Calculated properties

Crystal, Space group, Case, Theory, Distance between the Mo-Mo neighbours that the load stretches most (at 12.5% tensile strain) [Å], Distance between the Mo-Mo neighbours that the load stretches most (at 13.6% tensile strain) [Å], Distance between the Mo-Mo neighbours that the load stretches most (at 15% tensile strain) [Å], Distance between the Mo-Mo neighbours that the load stretches most (at 17.5% tensile strain) [Å]
molybdenum, Im-3m, "ordered alloy with Mg on 1 of 16 Mo sites, neutral Mo15Mg cell of symmetry Pm-3m, in tension along [100], other stresses relaxed", r2SCAN, 3.659, 3.709, 3.773, 3.888